First-principles data

According to Stillinger-Weber (force field), a sheet of MoW2Se3Te3 (remark: doubtful: the cell and its end members may not have kept one structure) has a mixing enthalpy ΔH_mix with respect to WSeTe and MoSeTe in the same 2D structure of 0.001 meV per atom.